First-principles data

the (110) IrRhZnGe surface (F-43m) (6.5 Å thick) was studied in DFT (PBE), where its mean nearest-neighbour (NN) spacing equals 2.579 angstrom, its vertical distance between the film's topmost and bottommost nuclei equals 4.891 angstrom and its minimum interatomic distance equals 2.523 angstrom.
When TiO2 (phase not stated) is measured, the formation enthalpy is -224.6 kcal/mol. Within LAK, TiO2 (Pnma) (remark: doubtful: it includes the strain energy of another functional's geometry) is found to have a ΔHf of -3.34 eV/atom.
Within hybrid DFT (HSE06), an ultrathin sheet of Cu2Bi2Al2S3Cl8 (P63/m) (number of layers: 2) is found to have a calculated bandgap of 2.26 eV.
Within DFT (PBEsol), neutral lithium in an interstitial position in YPaO4 (I41/amd) (24-atom supercell) (remark: doubtful: the moment doesn't fit the electron count, so bands are partly filled on this k-mesh) is found to have a total magnetization of the cell of 0.642 μ_B and a largest atomic spin magnetic moment of 0.128 μ_B.
Within DFT (LDA), the (101) Bi2O2Se surface (I4/mmm) (11.2 Å thick) is found to have a surface energy σ of 0.78 J m-2.
A germanium-on-aluminum substitution (site 3 of 4) in Al4Se3S (P3m1) (substitution level 1/16) was studied in SCAN (remark: doubtful: it includes the strain energy of another functional's geometry), where its substitution energy equals 2.12 eV.
the (110) VW2Si6 surface (Immm) (8.8 Å thick) was studied in DFT (PBEsol), where its surface energy σ equals 2.51 J m-2.
the (100) Ba2CdAs2 surface (Cmc21) (9.1 Å thick) was studied in DFT (PBE), where its VBM depth below vacuum equals 3.39 eV.
Within DFT (PBEsol), ScGaInN3 (Pm) (remark: doubtful) is found to have an electron effective mass m* of 0.30 mₑ.
Within DFT (PBE), copper on a lattice site in face-centered cubic Co (substitution level 1/27) is found to have a density of states within about 0.4 eV of the Fermi energy of 1.081 states/eV per atom, a spin polarisation in the vicinity of the Fermi level of -70.41 %, a total magnetization of the cell of 43.39 μ_B and a largest atomic spin magnetic moment of 1.757 μ_B.
Within r2SCAN+rVV10, the (001) tetragonal rutile SnO2 surface (6.5 Å thick) (remark: doubtful: it includes the strain energy of another functional's geometry) is found to have a surface energy σ of 2.26 J m-2.
Within DFT (PBEsol), the (100) AgBiSCl2 surface (Cmcm) (8.0 Å thick) is found to have a surface energy σ of 0.27 J m-2.
Within DFT (PBEsol), a cobalt-on-nickel substitution in pyrite-type NiS2 (Pa-3) (substitution level 1/8) is found to have a substitution energy of -0.39 eV.
The (010) surface of TiIrSi2 (P21/m) (8.0 Å film) was studied in DFT (PBEsol), where its work function equals 4.85 eV.
The (0001) surface of hcp Ru (P63/mmc) (4.3 Å film) was studied in DFT (PBE), where its mean nearest-neighbour (NN) spacing equals 2.538 angstrom, its vertical distance between the film's topmost and bottommost nuclei equals 1.992 angstrom and its minimum interatomic distance equals 2.538 angstrom.
the (101) anti-ThCr2Si2-type Ce2BiO2 surface (3.9 Å thick) was studied in DFT (PBE), where its mean nearest-neighbour (NN) spacing equals 2.403 angstrom, its vertical distance between the film's topmost and bottommost nuclei equals 2.000 angstrom and its minimum interatomic distance equals 2.210 angstrom.